Simulation summary

1. scandium indium sulfide (Sc$_2$In$_2$S) (R-3m), -0.5% uniaxial strain parallel to [11-20]: PBEsol calculated band gap E$_g$ 0.00 eV